Computed values

Calculations on a slab model of the tetragonal Hf₀.₅Zr₀.₅O₂ (101) surface (P42/nmc, free-standing, 6 cation layers) (Miller indices w.r.t. a = 3.6, b = 3.6, c = 5.2 Å, alternating Hf/Zr planes, clean, 1 V_O and 1 Ba_Hf per 45 Å², subsurface dopants (cation layer 2)) with one-shot HSE06 on r²SCAN+rVV10 orbitals and geometries (remark: not checked against measurements; the doped film is only metastable) yield a solution energy per barium atom from rock-salt BaO, releasing monoclinic HfO₂ of -0.212 eV per Ba.